| Crystal | Symmetry | Functional | Formation energy [eV/atom] |
|---|---|---|---|
| ScZrN2 | P4/mmm | r2SCAN | -2.1 |
| Si2P2S | Imm2 | r2SCAN | -0.3 |